{"compound": "Ti2VCo3", "space_group": "P4/mmm", "method": "r2SCAN", "states at the Fermi level per eV per atom of its element (Ti 3d)": 0.51, "states at the Fermi level per eV per atom of its element (V 3d)": 0.63, "states at the Fermi level per eV per atom of its element (Co 3d)": 0.16}
{"compound": "InNi₂S₃", "space_group": "P3̄m1", "method": "r2SCAN", "states at the Fermi level per eV per atom of its element (Ni 3d)": 0.26, "states at the Fermi level per eV per atom of its element (In 5s)": 0.16, "states at the Fermi level per eV per atom of its element (In 5p)": 0.12, "states at the Fermi level per eV per atom of its element (S 3p)": 0.14}
{"compound": "Fe₁₂LaB₆", "space_group": "R3̄m", "method": "r2SCAN", "states at the Fermi level per eV per atom of its element (La 5d)": 0.55, "states at the Fermi level per eV per atom of its element (La 4f)": 0.054, "states at the Fermi level per eV per atom of its element (Fe 3d)": 0.73, "states at the Fermi level per eV per atom of its element (B 2p)": 0.23}
{"compound": "Mg₃Ca₅", "space_group": "P4/mmm", "method": "r2SCAN", "states at the Fermi level per eV per atom of its element (Ca 3d)": 0.88}
{"compound": "GaPtY₂", "space_group": "P4/mmm", "method": "r2SCAN", "states at the Fermi level per eV per atom of its element (Y 4d)": 0.44, "states at the Fermi level per eV per atom of its element (Pt 5d)": 0.20, "states at the Fermi level per eV per atom of its element (Ga 4s)": 0.041, "states at the Fermi level per eV per atom of its element (Ga 4p)": 0.36}
{"compound": "NbHfSc₂N₄", "space_group": "P2/m", "method": "r2SCAN", "states at the Fermi level per eV per atom of its element (Sc 3d)": 0.26, "states at the Fermi level per eV per atom of its element (Hf 5d)": 0.36, "states at the Fermi level per eV per atom of its element (Nb 4d)": 1.17, "states at the Fermi level per eV per atom of its element (N 2p)": 0.12}
{"compound": "GaYI", "space_group": "P3̄m1", "method": "r2SCAN+rVV10", "states at the Fermi level per eV per atom of its element (Y 4d)": 0.47, "states at the Fermi level per eV per atom of its element (Ga 4s)": 0.009, "states at the Fermi level per eV per atom of its element (Ga 4p)": 0.087, "states at the Fermi level per eV per atom of its element (I 5p)": 0.040}
{"compound": "Y₂LaTe₃", "space_group": "Immm", "method": "r2SCAN+rVV10", "states at the Fermi level per eV per atom of its element (La 5d)": 1.08, "states at the Fermi level per eV per atom of its element (La 4f)": 0.23, "states at the Fermi level per eV per atom of its element (Y 4d)": 0.88, "states at the Fermi level per eV per atom of its element (Te 5s)": 0.009, "states at the Fermi level per eV per atom of its element (Te 5p)": 0.077}
{"compound": "Zn₂₀Fe₂Tb", "space_group": "Fd3̄m", "method": "r2SCAN", "states at the Fermi level per eV per atom of its element (Tb 5d)": 0.61, "states at the Fermi level per eV per atom of its element (Fe 3d)": 0.96, "states at the Fermi level per eV per atom of its element (Zn 3d)": 0.007}
{"compound": "Pt₂CrV", "space_group": "Cmmm", "method": "r2SCAN", "states at the Fermi level per eV per atom of its element (V 3d)": 1.80, "states at the Fermi level per eV per atom of its element (Cr 3d)": 0.74, "states at the Fermi level per eV per atom of its element (Pt 5d)": 0.29}
{"compound": "ScZrCuZn", "space_group": "F-43m", "method": "r2SCAN", "states at the Fermi level per eV per atom of its element (Sc 3d)": 0.90, "states at the Fermi level per eV per atom of its element (Zr 4d)": 1.05, "states at the Fermi level per eV per atom of its element (Cu 3d)": 0.15, "states at the Fermi level per eV per atom of its element (Zn 3d)": 0.014}
{"compound": "GaCo₈Fe₄Ge₃", "space_group": "R3̄m", "method": "r2SCAN", "states at the Fermi level per eV per atom of its element (Fe 3d)": 0.061, "states at the Fermi level per eV per atom of its element (Co 3d)": 0.12, "states at the Fermi level per eV per atom of its element (Ga 4s)": 0.032, "states at the Fermi level per eV per atom of its element (Ga 4p)": 0.19, "states at the Fermi level per eV per atom of its element (Ge 4s)": 0.032, "states at the Fermi level per eV per atom of its element (Ge 4p)": 0.20}
{"compound": "NaCeCuCl6", "space_group": "C2/c", "method": "r2SCAN+rVV10", "states at the Fermi level per eV per atom of its element (Ce 5d)": 0.037, "states at the Fermi level per eV per atom of its element (Ce 4f)": 4.96, "states at the Fermi level per eV per atom of its element (Cu 3d)": 2.65, "states at the Fermi level per eV per atom of its element (Cl 3p)": 0.23}
{"compound": "Pu₂AsS", "space_group": "R3̄m", "method": "r2SCAN", "states at the Fermi level per eV per atom of its element (Pu 6d)": 0.16, "states at the Fermi level per eV per atom of its element (Pu 5f)": 3.15, "states at the Fermi level per eV per atom of its element (As 4s)": 0.001, "states at the Fermi level per eV per atom of its element (As 4p)": 0.058, "states at the Fermi level per eV per atom of its element (S 3p)": 0.052}
{"compound": "Al₃Hf₅", "space_group": "P6₃/mcm", "method": "r2SCAN", "states at the Fermi level per eV per atom of its element (Hf 5d)": 1.10, "states at the Fermi level per eV per atom of its element (Al 3p)": 0.20}
{"compound": "In₃Rh₄Li", "space_group": "I4/mmm", "method": "r2SCAN", "states at the Fermi level per eV per atom of its element (Rh 4d)": 0.51, "states at the Fermi level per eV per atom of its element (In 5s)": 0.022, "states at the Fermi level per eV per atom of its element (In 5p)": 0.13}
{"compound": "Rh₁₂Zr₂P₇", "space_group": "P3̄", "method": "r2SCAN", "states at the Fermi level per eV per atom of its element (Zr 4d)": 0.78, "states at the Fermi level per eV per atom of its element (Rh 4d)": 0.78, "states at the Fermi level per eV per atom of its element (P 3p)": 0.26}
{"compound": "Sr2Rh3PdSb4", "space_group": "P-4m2", "method": "r2SCAN", "states at the Fermi level per eV per atom of its element (Sr 4d)": 0.37, "states at the Fermi level per eV per atom of its element (Rh 4d)": 0.62, "states at the Fermi level per eV per atom of its element (Pd 4d)": 0.32, "states at the Fermi level per eV per atom of its element (Sb 5s)": 0.045, "states at the Fermi level per eV per atom of its element (Sb 5p)": 0.41}
{"compound": "Sn₂NpNa₃Te₆", "space_group": "C2/m", "method": "r2SCAN+rVV10", "states at the Fermi level per eV per atom of its element (Np 6d)": 0.18, "states at the Fermi level per eV per atom of its element (Np 5f)": 0.55, "states at the Fermi level per eV per atom of its element (Sn 5s)": 0.41, "states at the Fermi level per eV per atom of its element (Sn 5p)": 0.035, "states at the Fermi level per eV per atom of its element (Te 5s)": 0.005, "states at the Fermi level per eV per atom of its element (Te 5p)": 0.36}
{"compound": "TaFe₂S₃", "space_group": "P2₁/m", "method": "r2SCAN+rVV10", "states at the Fermi level per eV per atom of its element (Fe 3d)": 0.37, "states at the Fermi level per eV per atom of its element (Ta 5d)": 0.26, "states at the Fermi level per eV per atom of its element (S 3p)": 0.081}
{"compound": "PuAg₃F₈", "space_group": "C2/m", "method": "r2SCAN+U", "states at the Fermi level per eV per atom of its element (Ag 4d)": 1.33, "states at the Fermi level per eV per atom of its element (Pu 6d)": 0.024, "states at the Fermi level per eV per atom of its element (Pu 5f)": 0.089, "states at the Fermi level per eV per atom of its element (F 2p)": 0.17}
{"compound": "Pd₄TiZrHfAs₄", "space_group": "Pm", "method": "r2SCAN", "states at the Fermi level per eV per atom of its element (Hf 5d)": 0.20, "states at the Fermi level per eV per atom of its element (Zr 4d)": 0.18, "states at the Fermi level per eV per atom of its element (Ti 3d)": 0.44, "states at the Fermi level per eV per atom of its element (Pd 4d)": 0.077, "states at the Fermi level per eV per atom of its element (As 4s)": 0.005, "states at the Fermi level per eV per atom of its element (As 4p)": 0.073}
{"compound": "AuAgBa", "space_group": "P6̄m2", "method": "r2SCAN", "states at the Fermi level per eV per atom of its element (Ba 5d)": 0.39, "states at the Fermi level per eV per atom of its element (Ag 4d)": 0.022, "states at the Fermi level per eV per atom of its element (Au 5d)": 0.031}
{"compound": "GaZrSc", "space_group": "P6₃/mmc", "method": "r2SCAN", "states at the Fermi level per eV per atom of its element (Sc 3d)": 0.48, "states at the Fermi level per eV per atom of its element (Zr 4d)": 0.65, "states at the Fermi level per eV per atom of its element (Ga 4s)": 0.007, "states at the Fermi level per eV per atom of its element (Ga 4p)": 0.18}
{"compound": "Pa3B2C4", "space_group": "Immm", "method": "r2SCAN", "states at the Fermi level per eV per atom of its element (Pa 6d)": 0.26, "states at the Fermi level per eV per atom of its element (Pa 5f)": 0.76, "states at the Fermi level per eV per atom of its element (B 2p)": 0.11, "states at the Fermi level per eV per atom of its element (C 2p)": 0.092}
{"compound": "Al₃AgLa₂", "space_group": "Cm", "method": "r2SCAN", "states at the Fermi level per eV per atom of its element (La 5d)": 0.58, "states at the Fermi level per eV per atom of its element (La 4f)": 0.057, "states at the Fermi level per eV per atom of its element (Ag 4d)": 0.039, "states at the Fermi level per eV per atom of its element (Al 3p)": 0.16}
{"compound": "Ga₃PtCa₃Si₂", "space_group": "P6̄2m", "method": "r2SCAN", "states at the Fermi level per eV per atom of its element (Ca 3d)": 0.21, "states at the Fermi level per eV per atom of its element (Pt 5d)": 0.11, "states at the Fermi level per eV per atom of its element (Ga 4s)": 0.049, "states at the Fermi level per eV per atom of its element (Ga 4p)": 0.27, "states at the Fermi level per eV per atom of its element (Si 3p)": 0.32}
{"compound": "Ba2Au6SnSi", "space_group": "R-3m", "method": "r2SCAN", "states at the Fermi level per eV per atom of its element (Ba 5d)": 0.53, "states at the Fermi level per eV per atom of its element (Au 5d)": 0.074, "states at the Fermi level per eV per atom of its element (Sn 5s)": 0.064, "states at the Fermi level per eV per atom of its element (Sn 5p)": 0.42, "states at the Fermi level per eV per atom of its element (Si 3p)": 0.41}
{"compound": "ZnAg₂La", "space_group": "Cmcm", "method": "r2SCAN", "states at the Fermi level per eV per atom of its element (La 5d)": 1.38, "states at the Fermi level per eV per atom of its element (La 4f)": 0.15, "states at the Fermi level per eV per atom of its element (Ag 4d)": 0.049, "states at the Fermi level per eV per atom of its element (Zn 3d)": 0.011}
{"compound": "Sr2ZnBiN", "space_group": "P4/mmm", "method": "r2SCAN", "states at the Fermi level per eV per atom of its element (Sr 4d)": 0.11, "states at the Fermi level per eV per atom of its element (Zn 3d)": 0.006, "states at the Fermi level per eV per atom of its element (Bi 6s)": 0.007, "states at the Fermi level per eV per atom of its element (Bi 6p)": 0.31, "states at the Fermi level per eV per atom of its element (N 2p)": 0.033}
{"compound": "AuLaGe₂", "space_group": "Cmcm", "method": "r2SCAN", "states at the Fermi level per eV per atom of its element (La 5d)": 0.41, "states at the Fermi level per eV per atom of its element (La 4f)": 0.085, "states at the Fermi level per eV per atom of its element (Au 5d)": 0.082, "states at the Fermi level per eV per atom of its element (Ge 4s)": 0.047, "states at the Fermi level per eV per atom of its element (Ge 4p)": 0.22}
{"compound": "CaBaAs", "space_group": "I4/mmm", "method": "r2SCAN+rVV10", "states at the Fermi level per eV per atom of its element (Ba 5d)": 0.37, "states at the Fermi level per eV per atom of its element (Ca 3d)": 0.081, "states at the Fermi level per eV per atom of its element (As 4s)": 0.004, "states at the Fermi level per eV per atom of its element (As 4p)": 0.046}